DFT results

r2SCAN meta-GGA run on tetragonal dysprosium osmium silicide (DyOs2Si2) [I4/mmm, No. 139], (1 0 1) face, top layer a half layer of Dy, then Os finished: vacuum work function = 3.65 eV
r2SCAN with HSE06 band edges run on rhombohedral BaHf(BO3)2 [R-3c, No. 167], point defect Be_B (remark: further charges may be stable) finished: number of singly occupied orbitals in the +2 charge state = 1, number of singly occupied orbitals in the 0 charge state = 1, number of singly occupied orbitals in the -1 charge state = 0.00
r2SCAN meta-GGA run on TiO2-II, (0 1 0) face, top layer 2 O, then Ti, from the bulk band edges finished: electron affinity χ = 4.40 eV [experiment: TiO2 (phase not stated): electron affinity 3.9 eV]
r2SCAN+U run on SrMo0.5Fe0.5O3 [Pm-3m, No. 221], configurationally random alloy finished: V/N = 12.4 Å^3/atom
DD-RSH-CAM run on LaYTe3 [Cmcm], Zr on La's site finished: (1+/0) level relative to the valence band maximum = 0.59 eV, (1+/0) level's depth below the conduction band minimum = 0.02 eV
r2SCAN meta-GGA run on orthorhombic niobium cobalt silicide (Nb2CoSi2) [Immm, No. 71], (1 1 2) face, top layer Si, then Nb finished: isotropic surface stress f (tensile positive) = 1.4 N/m
r2SCAN meta-GGA run on orthorhombic BaSi6ON8 [Imm2, No. 44], (1 0 1) face, top layer a half layer of Ba, then 2 N finished: average surface energy = 2.06 J/m², tensile surface stress averaged over both faces and all in-plane directions = 0.1 N/m
r2SCAN meta-GGA run on zinc telluride (ZnTe), V_Te–P_Te center (remark: the host may rearrange around P_Te–v_Te(-1); P_Te–v_Te can rearrange into a lower defect) finished: (1+/1-) level relative to the valence band maximum = 0.99 eV
r2SCAN+rVV10 with HSE06 band edges run on tetragonal AgInGeTe4 [I-4, No. 82], point defect H_i, in the growth that favours it most finished: ΔH_f (E_F = E_VBM + E_g/2) = 1.66 eV
HSE06 hybrid DFT run on monazite-type SrSeO4, point defect V_O, site 4e at 0.41 0.22 0.12 (remark: further charges may be stable) finished: (2+/0) level relative to the valence band maximum = 1.59 eV, (2+/0) level's depth below the conduction band minimum = 4.38 eV
r2SCAN meta-GGA run on Sc0.733Y0.267S [Fm-3m, No. 225], configurationally random alloy finished: mean nearest-neighbor Sc–S bond distance = 2.63 angstrom, mean nearest-neighbor Y–S bond distance = 2.71 angstrom
r2SCAN on a learned potential's paths run on cubic gadolinium scandium oxide (Gd3Sc5O12) [Ia-3d, No. 230], diffusion of interstitial Gd, ion charge: 3, path: the easiest finished: migration energy = 1.84 eV